Calculated properties

Formula, Symmetry, Case, Theory, Result
TiAlCoCu2, "Cmcm, no. 63", -, r2SCAN, density of states within about 0.4 eV of the Fermi level 0.273 states/eV per atom; spin polarisation near the Fermi level 44.49 %; largest spin moment on one atom 1.212 μB; energy of mixing from Ti2CoCu2 and Al2CoCu2 in the I4/mmm structure -137.4 meV/atom
Hf3ZrS7Te, "Pm, no. 6", "neutral S_i center, 24-atom cell", LDA, density of states within about 0.4 eV of the Fermi level 0.148 states/eV per atom
CoNi3GeSi3, "Pmm2, no. 25", -, HSE06, density of states within about 0.4 eV of the Fermi level 0.132 states/eV per atom
YRhGa, "Pnma, no. 62", "Zn_Ga center, 1 in 8", PBEsol, density of states within about 0.4 eV of the Fermi level 0.581 states/eV per atom